RPBE//rev-vdW-DF2 run on Ni(dmap)2 adsorbed on Al-terminated Ni2Al3(10-11), dmap: 1-dimethylamino-2-propoxide (remark: the same calculation in rev-vdW-DF2 missed its lab check) finished: adsorption energy, with more negative values meaning stronger binding = -3.44 eV, formation energy E_f with respect to solid nickel and gaseous CH4, H2O, NH3 and H2 = 9.14 eV
RPBE-D3//r²SCAN+rVV10 run on MgCp2 adsorbed on bare monoclinic ZrO2(-111), molecular adsorption, coverage 0.75 nm⁻² (remark: not checked against measurements; partly dissociated, with a bond stretched by over 18%) finished: Ead (negative values indicate attraction to the surface) = -2.02 eV
HSE06-D3//r²SCAN+rVV10 run on Hf(NMe2)4 adsorbed on GaN(10-10), with one OH on each top Ga and one H on each top N, molecular adsorption, coverage 1.01 nm⁻² (remark: not checked against measurements; at best metastable, as a reacted form is lower in r2SCAN+rVV10) finished: Ead (negative values indicate attraction to the surface) = -1.48 eV
rev-vdW-DF2 run on N2O adsorbed on bare Ni(111), coverage 1.20 per nm², intact (remark: the same calculation in r2SCAN+rVV10 missed its lab check; at best metastable, as a reacted form is lower in r2SCAN+rVV10) finished: Ead (negative values indicate attraction to the surface) = -0.60 eV
optB88-vdW//rev-vdW-DF2 run on chd adsorbed on Mo(110) precovered with 1.8 CH2CHCHCH2 per nm², 1.12 nm² cell, chd: 1,3-cyclohexadiene (remark: the same calculation in rev-vdW-DF2 missed its lab check on clean surfaces; the layer has a lower arrangement that the search missed) finished: adsorption energy, with more negative values meaning stronger binding = -2.29 eV, E_ads − E_ads(clean surface), positive if weaker = 0.16 eV
r²SCAN+rVV10//rev-vdW-DF2 run on Ti(CH3)Cl3 on the Al-terminated (110) surface of γ-TiAl bearing 8.8 Cl atoms per nm², supercell area of 1.37 nm² (remark: the same calculation in rev-vdW-DF2 missed its lab check on clean surfaces; the surface itself rearranges; the layer rearranges into a lower form than its reference; an adsorbed state may be short-lived; the search may have missed a lower arrangement of the layer; may include a further rebuilding of the surface; the layer is metastable; the slab's lower magnetic state isn't used) finished: adsorption energy, with more negative values meaning stronger binding = -0.46 eV
r²SCAN+rVV10//rev-vdW-DF2 run on HCOOH adsorbed on Ru(10-15) precovered with 1.2 chd per nm², 1.69 nm² cell, chd: 1,3-cyclohexadiene (remark: the same calculation in rev-vdW-DF2 missed its lab check on clean surfaces) finished: adsorption energy, with more negative values meaning stronger binding = -1.36 eV
rev-vdW-DF2 run on RuF5 adsorbed on Al-terminated RuAl(100) precovered with 22.3 Ru per nm², supercell area of 1.07 nm² (remark: this method missed its lab check on clean surfaces; the layer rearranges into a lower form than its reference; an adsorbed state may be short-lived; it may split as it lands; the layer has a lower arrangement that the search missed; the layer is metastable) finished: adsorption energy, with more negative values meaning stronger binding = -6.19 eV, E_ads − E_ads(clean surface), positive if weaker = 2.73 eV
rev-vdW-DF2//r²SCAN+rVV10 run on C2H4 adsorbed on hydroxylated β-Ga2O3(010) with 5.8 terminal OH and 5.8 bridging OH per nm², molecular adsorption, coverage 0.73 nm⁻² (remark: not checked against measurements) finished: Ead (negative values indicate attraction to the surface) = -0.32 eV
r²SCAN+rVV10//rev-vdW-DF2 run on Ta(CH3)3Cl2 adsorbed on Al-terminated Al3Ta(110) precovered with 17.2 H per nm², supercell area of 1.4 nm² (remark: the same calculation in rev-vdW-DF2 missed its lab check on clean surfaces; the surface itself rearranges; the layer rearranges into a higher form than its reference, and a lower one may exist; the search may have missed a lower arrangement of the layer; may include a further rebuilding of the surface) finished: adsorption energy, with more negative values meaning stronger binding = -0.92 eV, E_ads − E_ads(clean surface), positive if weaker = -0.35 eV
optB88-vdW//rev-vdW-DF2 run on SiHCl3_ad on the CoSi(100) facet terminated by both Co and Si and already bearing CH2CHCH2 at a surface density of 3.4 nm⁻², supercell area of 1.17 nm² (remark: the same calculation in rev-vdW-DF2 missed its lab check on clean surfaces; the layer rearranges into a higher form than its reference, and a lower one may exist) finished: adsorption energy, with more negative values meaning stronger binding = -0.87 eV
RPBE//rev-vdW-DF2 run on Rh(CH2CHCH2)(CO)2_ad on the RhAl(110) facet terminated by both Al and Rh and already bearing CH2CHCH2 at a surface density of 2.0 nm⁻², supercell area of 1.01 nm² (remark: the same calculation in rev-vdW-DF2 missed its lab check on clean surfaces) finished: adsorption energy, with more negative values meaning stronger binding = -0.71 eV, E_ads − E_ads(clean surface), positive if weaker = 0.76 eV
rev-vdW-DF2 run on Rh(CH2CHCH2)(CO)2 adsorbed on Rh(111) precovered with 7.9 CO per nm², 1.01 nm² cell (remark: this method missed its lab check on clean surfaces) finished: adsorption energy, with more negative values meaning stronger binding = -2.18 eV, E_ads − E_ads(clean surface), positive if weaker = 1.08 eV
r²SCAN+rVV10 run on (1,3-cyclohexadiene)(methylcyclopentadienyl)iridium adsorbed on bare Ir(111), coverage 0.98 per nm², intact (remark: this method missed its lab check; partly dissociated, with a bond stretched by over 18%) finished: Ead (negative values indicate attraction to the surface) = -3.50 eV
ωB97M-V//r²SCAN+rVV10 run on acetylacetone (enol) adsorbed on bare zinc-blende ZnS(110), coverage 0.82 per nm², intact (remark: the same calculation in r2SCAN+rVV10 missed its lab check) finished: Ead (negative values indicate attraction to the surface) = -1.14 eV
optB88-vdW//rev-vdW-DF2 run on SiCl4 on Si-terminated IrSi(011) (cell axes b < a < c) pre-covered with 10.2 P/nm², supercell area of 1.57 nm² (remark: the same calculation in rev-vdW-DF2 missed its lab check on clean surfaces) finished: adsorption energy, with more negative values meaning stronger binding = -0.47 eV, E_ads − E_ads(clean surface), positive if weaker = 0.08 eV